Calculated properties

A surface Ga atom (bonded to 3 N, and to N of the adsorbate; level with the adsorbate-free surface's top heavy atom; Ga-N 1.92 to 1.96 Å, Ga-adsorbate N 1.96 Å) beside intact adsorbed Ti(NMe2)4 on pristine GaN(10-10) (adsorption density 1.01 nm⁻²) was studied in HSE06 ΔSCF on r2SCAN+rVV10 geometries (remark: its lab check passed, but had no case like this; partly dissociated, with a bond stretched by over 18%), where its XPS chemical shift of Ga 2p3/2 from the substrate component equals 0.44 eV.

An In atom (with a share of the trapped electrons; neighbours O at 2.11, 2.16, 2.27 and 2.48 Å; nearest metal In at 2.82 Å; 3.01 Å from the defect) at an O vacancy (charge 0; the missing O was bonded to 2 In, 1 Ga and 1 Zn; nearest metals Ga at 2.2 Å, Zn at 2.2 Å, In at 2.3 Å, In at 2.6 Å and In at 3.0 Å) in amorphous In-Ga-Zn oxide (In:Ga:Zn = 2:1:1) was studied in HSE06 ΔSCF on r2SCAN geometries (remark: not checked against measurements; a learned potential made the glass; includes a lasting rearrangement of the glass), where its In 3d core-level binding energy shift relative to the In average in the defect-free film equals -0.56 eV.

Within transition-state theory with Eckart tunneling on PBE0-D3(BJ)//ωB97X-D3(BJ), the gas-phase conversion of Ti(CH3)Cl3 to Ti(CH3O)Cl3 via protonolysis by CH3OH with release of CH4 (remark: the same calculation in ωB97M-V missed its lab check on rates) is found to have a log10(k∞/cm³ molecule⁻¹ s⁻¹) at 100 °C of -18.0, a log10(k∞/cm³ molecule⁻¹ s⁻¹) at 200 °C of -17.4, a log10(k∞/cm³ molecule⁻¹ s⁻¹) at 300 °C of -16.9 and a log10(k∞/cm³ molecule⁻¹ s⁻¹) at 400 °C of -16.5.

the product complex of the gas-phase oxygen transfer WCp2 + N2O → WOCp2 + N2 (2S+1 = 3) was studied in PBE0-D3(BJ)//ωB97X-D3(BJ) (remark: not checked against measurements; strong spin-orbit coupling is left out), where its ΔH(298 K) relative to separated reactants equals -243.9 kJ/mol.

Interstitial F in α-quartz silicon(IV) oxide (N↑ − N↓ equivalent to 0 μB at q = +1 and 1 μB at q = 0, higher-lying local minimum at q = 0) was studied in DFT-HSE06 (remark: the same atoms are lower as another defect; a lower electronic state was found; such barriers missed their lab check, and real ones can be far lower), where its electron capture barrier from Marcus theory (initial charge state +1) equals 0.72 eV, its height of the crossing point above the initial-state minimum in the configuration coordinate diagram, hole capture at q = 0 equals 0.34 eV and its Marcus barrier for valence-band hole capture by the 0 charge state equals 0.41 eV.

An N atom (bonded to 2 C and Si, and to Hf of the surface) of intact adsorbed SiMe3(NMe2) on fluorinated monoclinic HfO2(001), with 7.6 bridging F per nm² (coverage 0.95 per nm²) was studied in HSE06 ΔSCF on r2SCAN+rVV10 geometries (remark: not checked against measurements; one of several forms of this termination; the surface is metastable, as it has a lower form), where its ΔBE(N 1s) vs. N bonded to 2 C and 1 Si in Me3SiNMe2(g) equals 0.98 eV.

The recoil ejection of OH from the surface of hydroxylated MgO(111), with 13.1 bridging OH per nm² (COM kick to OH along the outward normal, E_recoil = 6.9 eV, 3 O-Mg bonds to slab, group's O at depth 0.96 Å from topmost atom, A_cell = 0.91 nm², T = 0 K, one run) was studied in r2SCAN molecular dynamics (remark: the fragment may still share charge with the slab where its flight was stopped), where its change in OH height from 0 to 6.21 fs equals 0.54 Å, its change in OH height from 0 to 13.02 fs equals 1.07 Å, its change in OH height from 0 to 19.26 fs equals 1.51 Å, its change in OH height from 0 to 27.44 fs equals 2.04 Å, its change in OH height from 0 to 36.31 fs equals 2.57 Å and its change in OH height from 0 to 45.31 fs equals 3.06 Å.

Within rev-vdW-DF2//r2SCAN+rVV10, the reaction HF(g) → F(surface) + 1/2 H2(g) on initially clean W(100) after adsorption of 20.0 F atoms per nm² (surface area of 0.80 nm² per cell) (remark: r2SCAN+rVV10 missed its lab check; a rebuilt layer, which a real surface needn't reach; r2SCAN+rVV10's magnetism here may be an artefact) is found to have an integral reaction energy at this coverage, averaged from zero coverage of -1.11 eV.

An O atom (in C13H17HfO; bonded to C and Hf, and to Mo of the surface) of reacted Hf(MeCp)2Me(OMe) (split into C13H17HfO (on Mo and O) and CH3 (on Mo)) on (110) surface of molybdenum with a 2×1 superstructure of oxygen in threefold hollows at half-monolayer coverage (adsorption density 0.55 nm⁻²) was studied in r2SCAN ΔSCF on r2SCAN+rVV10 geometries (remark: its lab check passed, but had no case like this; other products may be lower), where its O 1s BE (vs. EF, one-point calibration to experiment) equals 531.56 eV.

Within r2SCAN on HSE06 geometries, a defect pair of interstitial H and Al at the Hf position in HfZrO4 (hafnium zirconate) (Pc, No. 7) (polar orthorhombic phase, Hf and Zr in alternate (001) planes, charge +1, spin 1/2, about C1 symmetry, nucleus: Zr with 7 O at 2.04 to 2.29 Å, 2.28 Å from the atom with the most spin) (remark: a lower, rearranged state exists; the isotropic part lacks core polarization; in a test radical the isotropic part was over 25% off the all-electron value) is found to have a b(⁹¹Zr) (axial hf coupling, A∥ = a + 2b) of -0.18 MHz.

an extra Ni atom in OSG (SiCOH) with a CH3:Si ratio of 1:3 (total charge 0, sample mean over the set of cells) was studied in DFT-r2SCAN (remark: not checked against measurements; the glass is a bond-switching model), where its migration energy barrier to a distance of 10 Å, referenced to the lowest site equals 1.33 eV.

A defect pair of interstitial F and Ga at the Zr position in baddeleyite (zirconium(IV) oxide) (q = -1, S = 1/2, approximately C1 symmetry) was studied in DFT-HSE06 (remark: this charge is never the stable one), where its total spin population on the F atoms equals 0.00 electrons, its total spin population on the Ga atoms equals 0.00 electrons, its total spin population on the O atoms equals 1.04 electrons and its total spin population on the Zr atoms equals -0.04 electrons.

Within ωB97M-V//ωB97X-D3(BJ), the gas-phase conversion of Rh(NH2)F5 to Rh(NH2)2F4 via protonolysis by NH3 with release of HF (remark: this method missed its lab check on activation energies; spin-contaminated) is found to have an enthalpy of activation at 298 K relative to the separated reactants on the quartet path of -31.4 kJ/mol.

Within DFT-r2SCAN, a Si dangling bond (backed by three Si, a centre of the Pb family) with Sb in place of the Si near the interface of Si4O5N2 on Si(001) (0.9 Å deep in Si, measured from interface 1) (remark: one site in one model; not checked against measurements) is found to have a passivation reaction energy (negative if exothermic) exchanging atoms with rhombohedral Sb and Si (Fermi level at mid-gap of Si) of -0.30 eV.

Within G0W0 from r2SCAN + r2SCAN relaxation energies, Si at the O position in Cu2O (red copper oxide) (Pn-3m, No. 224) (remark: spin-orbit coupling matters here, and is left out; a charge may not be stable; not converged with the cell's size; not checked against measurements) is found to have an E(0/-1) - E_VBM of 1.23 eV.

Within optB88-vdW on rev-vdW-DF2 geometries, an ordered monolayer of the silanetriol C11H27NO3Si (O-H* + R-Si(OH)3 → O-Si(OH)2R* + H2O, R = 11-aminoundecyl) on β-Si3N4(0001) surface with 6.0 OH/nm² and 6.0 NH/nm² (packing density 4 molecules/nm², 2 per supercell) (remark: not checked against measurements; the silanes aren't cross-linked; the uncoated surface has a lower, rebuilt form) is found to have a reaction energy per molecule relative to the uncoated surface and gas-phase molecules (negative = favorable) of -1.84 eV.

Within r2SCAN+rVV10 on rev-vdW-DF2 geometries, an ordered monolayer of the thiol C11H24OS (R-SH → RS* + H*, R = 11-hydroxyundecyl, H* on a surface anion) on rutile TiO2, clean (110) surface (remark: not checked against measurements; sensitive to the slab's thickness; a small difference, which magnifies errors; at one density or more, protons moved, so the layer isn't quite the equation's product) is found to have a reaction energy per additional molecule as coverage goes from 2.61 to 3.49 nm⁻² (negative if favourable) of -2.1 eV.

Within ωB97X-D3(BJ), the transition state for the gas-phase protolysis reaction Ta(CH3O)3Cl2 + CH3OH → Ta(CH3O)4Cl + HCl (S = 0 pathway) is found to have a breaking tantalum–chlorine bond distance of 2.96 Å, a Mayer bond index of the breaking Ta···Cl bond of 0.29, a breaking hydrogen–oxygen bond distance of 1.59 Å, a Mayer bond index of the breaking H···O bond of 0.13, a length of the forming Ta–O bond of 1.99 Å and a Mayer bond order (MBO) of the Ta–O bond being formed of 0.83.

the abstraction reaction SiH(CH3)3 + Cl → SiH(CH2)(CH3)2 + HCl in the gas phase was studied in PW6B95-D3(BJ)//ωB97X-D3(BJ) (remark: the same calculation in ωB97M-V missed its lab check on activation energies; the saddle lies below the separated products), where its enthalpic barrier at 298 K from infinitely separated reactants along the doublet reaction path equals -23.7 kJ/mol.

the aqueous cleavage of the Si-Sb bond of SiF3-SbH2 (a cluster model of antimony-doped silicon) by water (+3 explicit H2O, pure H2O, associative) was studied in ωB97M-V/SMD//B3LYP-D4 (remark: this method missed its lab check), where its gas-phase electronic contribution to ΔG‡ at 25 °C equals 3.4 kJ/mol, its continuum solvation correction ΔΔG_solv to the free-energy barrier at 25 °C equals 8.4 kJ/mol, its ΔZPE‡ at 25 °C equals 4.0 kJ/mol, its thermal enthalpy component of the free energy barrier at 25 °C equals 2.5 kJ/mol and its ΔG‡ − ΔH‡ at 25 °C (entropic term, −TΔS‡) equals 39.3 kJ/mol.

Within ωB97M-V/SMD//B3LYP-D4 with no outer waters, the [Ru(C6H4O2)3]³⁻ anion in water (octahedral, doublet, ligand bound by 6 phenolic O; ligand, in any protonation state: catecholate) is found to have a Ru partial atomic charge (IAO) of 1.24 e, a mean intrinsic atomic orbital charge per catecholate ligand of -1.42 e and a spin population at the Ru center of 0.84.

An O atom (bonded to 4 In; 3.15 Å from the defect) at an O vacancy (charge +2; the missing O was bonded to 4 In; nearest metals In at 2.1 Å, In at 2.3 Å, In at 2.6 Å, In at 2.7 Å and In at 3.3 Å) in amorphous In2O3 was studied in DFT-r2SCAN (remark: such values missed their lab check; a learned potential made the glass), where its ¹⁷O quadrupolar coupling constant C_Q equals 2.15 MHz and its asymmetry parameter η of the electric field gradient tensor equals 0.48.

Within HSE06 (partly with r2SCAN force constants) + T-matrix, Au at the In position in zinc-blende indium monoarsenide (F-43m, No. 216) (uncharged, 2 unpaired e⁻) (remark: not checked against measurements; leaves out scattering by the defect's spin or reorientation; from a small supercell, whose images affect the defect strongly) is found to have a first (lowest) phonon-scattering resonance frequency, from phase shifts, whether sharp or broad of 1.0 THz.

an O vacancy whose neighbors include 2 N in place of 2 O, near the interface of a-SiO2 on a-InGaZnO4 (1.6 angstroms inside the SiO2 (amorphous) from interface 1) was studied in DFT-HSE06 (remark: one site in one model; this method missed its lab check), where its isotropic 14N hyperfine parameter at the most spin-polarized atom in charge state +1 equals 22.8 MHz.

Within DFT-r2SCAN, Cl migration by the interstitial mechanism in NbC (Fm-3m) (at rest Cl takes a site of C and pushes that atom out, at the highest saddle for diffusion in three dimensions, Cl next to 4 C and 3 Nb) is found to have a Bader charge on Cl of -0.57 e and a Cl Bader volume of 11.5 Å3.

An O atom (bonded to 2 Ga and 1 Zn; 3.13 Å from the defect) at an O vacancy with one H 2.2 Å away (charge -1; as H on metal; the missing O was bonded to 1 Ga and 3 Zn; the metals nearest to the vacant site are Zn at 1.5 Å, Zn at 1.9 Å, Zn at 2.1 Å, Ga at 2.3 Å and Ga at 3.4 Å) in amorphous Ga-Zn oxide (Ga:Zn = 1:1) was studied in DFT-r2SCAN (remark: such values missed their lab check; a learned potential made the glass; the structure isn't a minimum in HSE06; metals trap two of the electrons), where its ¹⁷O quadrupolar coupling constant C_Q equals 4.89 MHz and its asymmetry parameter η of the electric field gradient tensor equals 0.59.

P_1 on Zn(0001) was studied in transition-state theory on r2SCAN+rVV10 (remark: this method missed its lab check on barriers; the prefactor is assumed, and may be tenfold off), where its Γ_hop per path in the easiest direction at 25 °C equals 8.7e+07 s⁻¹, its Γ_hop per path in the easiest direction at 100 °C equals 1e+09 s⁻¹, its Γ_hop per path in the easiest direction at 250 °C equals 1.9e+10 s⁻¹ and its Γ_hop per path in the easiest direction at 400 °C equals 1e+11 s⁻¹.

The band of the skeletal bend at C bonded to O and W (mixed with the skeletal bend at W bonded to four C and four Ru; the higher in wavenumber of 2 such; 2 modes per cell) at the reacting site after the step W(CO)5* → W(CO)4* + CO* (earlier: W(CO)6 dissociates at its bond to CO) on uncovered (0001) face of ruthenium (in-plane cell area of 1.0 nm²) was studied in DFT-PBEsol (remark: not checked against measurements; the product may have lower forms), where its infrared intensity per cell for polarization perpendicular to the surface equals 3.4 km/mol.

Within DFT-HSE06, Ga on Si's site next to Mg on Si's site in 4H-SiC (P63mc) (4H polytype, charge 0, spin 3/2, on the hexagonal site of Si and the quasi-cubic site of Si, about Cs symmetry, nucleus: Si with 4 C at 1.86 to 1.88 Å, 3.89 Å from the atom with the most spin, mean of 2 alike) is found to have an integrated spin magnetization in the atom's Voronoi volume of 0.007 electrons, a net s-electron spin within the atom's projector augmented-wave sphere of -0.003 electrons, a net p-electron spin within the atom's projector augmented-wave sphere of -0.005 electrons and an atomic d spin population ρd (PAW sphere) of 0.011 electrons.

Within DFT-PBEsol, the band of the symmetric Si-Cl stretch of Cl bonded to Si (mixed with the Si-Si stretch of SiH bonded to two Cl and Si; one mode per cell) at the reacting site after the step SiHCl3(g) → SiHCl2* + Cl* (at the two atoms of one dimer (bare Si and bare Si)) on (001) face of silicon (2×1 structure, rest of the surface covered with Cl) (in-plane cell area of 2.4 nm²) (remark: not checked against measurements; the product may have lower forms; rough, from few k-points) is found to have an IIR per cell (in-plane, x + y) of 23 km/mol.

An O atom (of a hydroxyl; neighbours Ga at 1.87 Å (which has 4 O), Ga at 2.20 Å (5 O), Ga at 2.31 Å (5 O); H at 1.008 Å; 1.01 Å from the defect) at interstitial H (charge +1; as a hydroxyl; nearest metals Ga at 2.2 Å, Ga at 2.4 Å, Ga at 2.7 Å, Ga at 2.7 Å and Ga at 2.8 Å) in indium gallium oxide (amorphous, 1 In per 2 Ga) (1 eV broadening, energies calibrated against the measured ZnO peak) was studied in r2SCAN with half a core hole (remark: not checked against measurements; a learned potential made the glass; includes a lasting rearrangement of the glass), where its maximum cross-section σ_max of the 1st of 3 O K-edge absorption peaks equals 0.94 Mb, its σ_peak (O K-edge, 2nd of 3 peaks) equals 1.53 Mb and its O K-edge XANES peak cross-section (peak 3 of 3) equals 0.54 Mb.

nitrogen at the (001) twist boundary (Σ5) of fcc rhodium (with 1.38 solute atoms per square nanometre) was studied in DFT-r2SCAN (remark: this method missed its lab check), where its lowest segregation energy E_seg,min with respect to the most stable solute site in bulk Rh (negative if bound) equals -1.03 eV.